Compound; Case; Theory; Remark; ns(defect) − ns(no defect) within the same atom's sphere
a-InGaZnO4; "In atom (with a share of the trapped electrons; neighbours O at 2.13, 2.18, 2.22 and 2.23 Å; nearest metal Ga at 2.63 Å; 2.56 Å from the defect) at interstitial H (charge -1; as a hydroxyl; nearest metals Zn at 2.3 Å, Ga at 2.3 Å, In at 2.6 Å, Ga at 2.7 Å and Ga at 3.2 Å)"; r2SCAN meta-GGA; "a learned potential made the glass; it may ionize in a larger cell; metals trap two of the electrons, and in HSE06 such forms are almost never as stable as charge +1; includes a lasting rearrangement of the glass"; 0.12